Simulation summary

At the PBEsol level, Pt2PdNiSi4 [Pm] (-1% biaxial strain in the (001) plane) shows a maximum first-shell Si–neighbour separation r_max of 2.678 Å and a strain along the (001) plane normal of 1.044 %.
At the r²SCAN level, Hf3SiO8 [Immm] (-0.75% biaxial strain in the (100) plane) shows a maximum first-shell Si–neighbour separation r_max of 1.898 Å and a strain along the (100) plane normal of 0.447 %.
At the PBE level, PdNi3Ge2Si2 [Pm] (+2% biaxial strain in the (001) plane) shows a maximum first-shell Si–neighbour separation r_max of 2.942 Å and a strain along the (001) plane normal of -2.296 %.
At the PBEsol level, TiSi [Cmmm] (ε_biax = +2.4% in the (100) plane) shows a maximum first-shell Si–neighbour separation r_max of 2.867 Å and a strain along the (100) plane normal of -2.434 %.
At the r²SCAN level, SnSi5C2 [Cm] (-3% biaxial strain in the (001) plane) shows a maximum first-shell Si–neighbour separation r_max of 2.300 Å and a strain along the (001) plane normal of 2.078 %.
At the PBE level, ZrSi2N4 [Pm] (-1% uniaxial strain parallel to [100]) shows a maximum first-shell Si–neighbour separation r_max of 1.854 Å and a mean transverse normal strain of 0.219 %.
According to PBEsol, WMoSi4 [P2] (+0.8% biaxial strain in the (010) plane) has a maximum first-shell Si–neighbour separation r_max of 2.688 Å and a strain along the (010) plane normal of -0.394 %.
At the PBEsol level, Ge3Si2C [Imm2] (at 10 gigapascals) shows a maximum first-shell Si–neighbour separation r_max of 2.271 Å and a volumetric strain of -8.053 %.
At the LDA level, CrWSi4 [Cmmm] (ε_biax = +1.6% in the (001) plane) shows a maximum first-shell Si–neighbour separation r_max of 2.638 Å and a strain along the (001) plane normal of -0.568 %.
According to PBEsol, Ta3Si3C5 [Cm] (ε_biax = +3% in the (001) plane) has a maximum first-shell Si–neighbour separation r_max of 2.097 Å and a strain along the (001) plane normal of -1.595 %.
At the PBEsol level, GeSi5 [C2/m] (-2% uniaxial strain along [010]) shows a maximum first-shell Si–neighbour separation r_max of 2.406 Å and a mean transverse normal strain of 0.431 %.
According to PBEsol, Ni2GeSi [P21] (+1% biaxial strain in the (001) plane) has a maximum first-shell Si–neighbour separation r_max of 2.896 Å and a strain along the (001) plane normal of -1.385 %.
According to r²SCAN, IrPd5GeSi2 [Amm2] (ε_biax = -3% in the (010) plane) has a maximum first-shell Si–neighbour separation r_max of 2.714 Å and a strain along the (010) plane normal of 4.473 %.
At the PBEsol level, HfNbTi2Si4 [Pmmm] (-2% biaxial strain in the (001) plane) shows a maximum first-shell Si–neighbour separation r_max of 2.970 Å and a strain along the (001) plane normal of 2.039 %.
According to PBEsol, Si5CGe4 [Imm2] has a maximum first-shell Si–neighbour separation r_max of 2.375 Å.
At the PBEsol level, Ti2TaNbSi8 [Cm] (+1% uniaxial strain along [001]) shows a maximum first-shell Si–neighbour separation r_max of 2.795 Å and a mean transverse normal strain of -0.208 %.
According to LDA, GeSiN2O [Cm] (ε_biax = +3% in the (001) plane) has a maximum first-shell Si–neighbour separation r_max of 1.761 Å and a strain along the (001) plane normal of -0.983 %.
According to r²SCAN, AlTi4Si3 [Pm] (ε_biax = -0.8% in the (010) plane) has a maximum first-shell Si–neighbour separation r_max of 2.784 Å and a strain along the (010) plane normal of 0.607 %.
According to PBEsol, NiSi [Pmmn] (ε_biax = -2.4% in the (100) plane) has a maximum first-shell Si–neighbour separation r_max of 2.384 Å and a strain along the (100) plane normal of 4.709 %.
At the PBEsol level, SnGe4Si [Imm2] (ε_biax = -2% in the (001) plane) shows a maximum first-shell Si–neighbour separation r_max of 2.549 Å and a strain along the (001) plane normal of 1.629 %.
According to PBE, IrTbSi2 [Immm] (-3% uniaxial strain parallel to [100]) has a maximum first-shell Si–neighbour separation r_max of 2.659 Å and a mean transverse normal strain of 0.924 %.
According to PBE, PbGe2SiO8 [C2] (-0.5% uniaxial strain parallel to [100]) has a maximum first-shell Si–neighbour separation r_max of 1.649 Å and a mean transverse normal strain of 0.091 %.
At the r²SCAN level, MgSnSiO5 [Amm2] (+0.8% uniaxial strain along [001]) shows a maximum first-shell Si–neighbour separation r_max of 1.917 Å and a mean transverse normal strain of -0.293 %.
According to PBEsol, ordered Ge0.375Si0.625 [Pmm2] (ε_biax = +2% in the (001) plane) has a maximum first-shell Si–neighbour separation r_max of 2.424 Å and a strain along the (001) plane normal of -1.678 %.